Simulation summary

## the gas-phase dissociation SiHFClBr⁺ → SiHClBr + F⁺
ωB97M-V//ωB97X-D3(BJ) results
remark: not checked against measurements
dissociation energy at 0 K: 13.10 eV

## 3C-SiC, La substitutional on Si, electrically neutral, paramagnetic with 1 unpaired e⁻
HSE06 results
remark: from a small supercell, whose images affect the defect strongly
on-site force constant of La (softest direction): 15.8 eV/Å²
on-site force constant of La (intermediate direction): 15.8 eV/Å²
on-site force constant of La (stiffest direction): 21.1 eV/Å²

## amorphous 5:1:3 indium-gallium-zinc oxide, In atom (bonded to 5 O; 3.33 Å from the defect) at interstitial H (charge +1; as a hydroxyl; nearest metals In at 2.5 Å, In at 2.6 Å, In at 2.7 Å, In at 2.7 Å and In at 3.0 Å)
r²SCAN results
remark: not checked against measurements; a learned potential made the glass; without the cell's charged background, about 0.2 eV higher per unit of positive charge; with the core hole its sign may differ
initial-state In 1s binding-energy shift (relative to its element's mean in the defect-free film): 0.31 eV
initial-state In 1s binding-energy shift (relative to the same atom without the defect): 0.20 eV

## the gas-phase reaction Si(OEt)4 → Si(OEt)3 + OEt
CCSD(T)//PBE0-D3(BJ) results
remark: not checked against measurements
bond dissociation enthalpy at 298 K: 528.6 kJ/mol

## the gas-phase reaction GeMe3(NHEt) → GeHMe3 + HN=CHMe
PBE0-D3(BJ) results
magnitude of the transition state's imaginary frequency: 748 cm-1
C-H distance in the transition state (breaking bond): 1.375 Å
Ge-N distance in the transition state (breaking bond): 2.313 Å
Ge-H distance in the transition state (forming bond): 1.758 Å

## amorphous InGaZnO4 of low density (4.75 g/cm³), O atom (bonded to 1 In and 3 Zn; 3.03 Å from the defect) at an O vacancy holding one H (charge -1; as H on metal; the missing O was bonded to 3 In; nearest metals In at 1.6 Å, In at 1.9 Å, In at 2.1 Å, Zn at 3.0 Å and Zn at 3.3 Å)
r²SCAN results
remark: not checked against measurements; a learned potential made the glass; it may ionize in a larger cell; metals trap two of the electrons, and in HSE06 such forms are almost never as stable as charge +1; without the cell's charged background, about 0.2 eV higher per unit of positive charge; with the core hole its sign may differ
initial-state O 1s binding-energy shift (relative to its element's mean in the defect-free film): -0.12 eV
initial-state O 1s binding-energy shift (relative to the same atom without the defect): -0.33 eV

## amorphous-phase HfF₄, reaction Hf* + 4 F* + 2 HCl(g) → Hf vacancy + HfF2Cl2(g) + 2 HF(g) at a top Hf atom (originally bonded to 6 F), surface area of 1.39 nm² per cell
r2SCAN+rVV10 results
remark: this method missed its lab check on which materials etch; one site of one small amorphous model
overall reaction energy per atom removed: 3.36 eV

## GaN, Ga on the N site, overall spin moment 1 μB when the defect charge is +3, 2 μB when it is +2, metastable arrangement when it is +2
HSE06 results
remark: one charge is never the lowest (negative U); such values missed their lab check
relaxation energy (charge +3, from the geometry of charge +2): 0.84 eV
relaxation energy (charge +2, from the geometry of charge +3): 1.42 eV